BiTlF6 (R-3)
functional: AM05
θD^el: 170.2 K

AlIrTiCa (P4/nmm), -1% biaxial strain in the (110) plane
functional: r2SCAN
theoretical electronic band gap: 0.00 eV

Ni5Pd4PtFe2 (Pm), +2.25% biaxial strain in the (001) plane
functional: EAM (force field)
cell volume per atom: 13.0 Å³ per atom

Fe2LuSrO5 (P4/mmm)
functional: PET-OMat-S (machine-learned potential)
cell volume per atom: 12.6 Å³ per atom